DFT results

| compound | symmetry | system | functional | result |
|---|---|---|---|---|
| SnPbGe10 | Cm | - | r2SCAN | N(E) within ~0.4 eV of EF 0.078 states/eV per atom; highest Γ-point phonon frequency of the simulation cell 276.0 cm⁻¹; excess enthalpy over a mechanical mixture of P3m1 SnGe5 and P3m1 PbGe5 1.211 meV/atom |
| NiPdIn2 | P4/mmm | - | r2SCAN | N(E) within ~0.4 eV of EF 0.406 states/eV per atom; highest Γ-point phonon frequency of the simulation cell 204.6 cm⁻¹; excess enthalpy over a mechanical mixture of Pm-3m PdIn and Pm-3m NiIn 30.19 meV/atom |
| Fe2CoB2 | P2/m | - | LDA | N(E) within ~0.4 eV of EF 1.032 states/eV per atom; spin polarization near the Fermi level -48.65 %; maximum site-projected spin moment 1.565 Bohr magnetons |
| NbCu2 | P6/mmm | - | BLYP | N(E) within ~0.4 eV of EF 0.390 states/eV per atom |
| Ti3Zn6Si2Ge | C2/m | - | r²SCAN+D3(BJ)-ATM | N(E) within ~0.4 eV of EF 0.313 states/eV per atom; excess enthalpy over a mechanical mixture of P4/mmm TiZn2Si and P4/mmm TiZn2Ge 1.256 meV/atom |
| AuCu2 | C2/m | - | r2SCAN | N(E) within ~0.4 eV of EF 0.287 states/eV per atom |
| Mg4ZnCd3Hg4 | P-43m | same cell size and shape as Mg4ZnCd3In4 | MS-PBEl | N(E) within ~0.4 eV of EF 0.385 states/eV per atom |
| Zr3WSSe7 | Pm | - | mTASK | N(E) within ~0.4 eV of EF 0.232 states/eV per atom |
| YPdAuAg | F222 | - | PBEsol | N(E) within ~0.4 eV of EF 0.408 states/eV per atom |
| Y2ZrScP2 | Immm | - | HSE06 | N(E) within ~0.4 eV of EF 0.826 states/eV per atom; highest Γ-point phonon frequency of the simulation cell 286.8 cm⁻¹; excess enthalpy over a mechanical mixture of I4/mmm YScP and I4/mmm YZrP 34.07 meV/atom |
| CaInSn4 | C2/m | - | optB88-vdW | N(E) within ~0.4 eV of EF 0.461 states/eV per atom |
| Ni6In5Sn | R32 | +0.75% shear strain between [0001] and [1-100] | HSE06 | N(E) within ~0.4 eV of EF 0.349 states/eV per atom; energy relative to the unstrained structure 0.144 meV/atom; shear stress 0.373 GPa |
| Cr5NiPt2N2 | I4/mmm | - | r2SCAN | N(E) within ~0.4 eV of EF 0.864 states/eV per atom; spin polarization near the Fermi level 47.79 %; highest Γ-point phonon frequency of the simulation cell 588.3 cm⁻¹; maximum site-projected spin moment 2.448 Bohr magnetons |
| TiNb5W2Al4 | I4mm | - | PBEsol | N(E) within ~0.4 eV of EF 0.753 states/eV per atom; highest Γ-point phonon frequency of the simulation cell 333.4 cm⁻¹; excess enthalpy over a mechanical mixture of P4/mmm Ti3WAl2 and P4/mmm Nb3WAl2 0.343 meV/atom |
| Al2HfN2 | C2/m | - | rVV10 | N(E) within ~0.4 eV of EF 0.300 states/eV per atom |
| Mg2HfIn | C2/m | - | r²SCAN+SOC | N(E) within ~0.4 eV of EF 0.405 states/eV per atom |
| Ni2MoWGe4Si4 | C222 | on the lattice of Ti2MoWGe4Si4 | LDA | N(E) within ~0.4 eV of EF 0.673 states/eV per atom |
| Ti8NbVCo2 | I4/mmm | - | optB88-vdW | N(E) within ~0.4 eV of EF 1.547 states/eV per atom |
| Ga2AlSbAs2 | C222 | - | r²SCAN+SOC | N(E) within ~0.4 eV of EF 0.327 states/eV per atom |
| TiWMo2Si8 | Pmmm | - | HSE06 | N(E) within ~0.4 eV of EF 0.185 states/eV per atom |
| ordered In0.75Ga0.25P0.25Sb0.75 | Amm2 | - | PBEsol | N(E) within ~0.4 eV of EF 0.139 states/eV per atom; Voigt–Reuss–Hill shear modulus 21.61 GPa; polycrystalline Young's modulus (Hill) 56.24 GPa; Poisson's ratio (Voigt–Reuss–Hill average) 0.301; calculated Vickers hardness (empirical relation) 3.263 GPa; polycrystalline longitudinal elastic wave velocity vl 3.725 km s⁻¹ |
| WC-type ZrTe | - | - | LDA | N(E) within ~0.4 eV of EF 0.255 states/eV per atom |
| WSi | Amm2 | - | r2SCAN | N(E) within ~0.4 eV of EF 0.328 states/eV per atom; highest Γ-point phonon frequency of the simulation cell 437.2 cm⁻¹ |
| Nb2Ni3RhAl6 | I4mm | at a pressure of 5 GPa | optB86b-vdW | N(E) within ~0.4 eV of EF 0.464 states/eV per atom |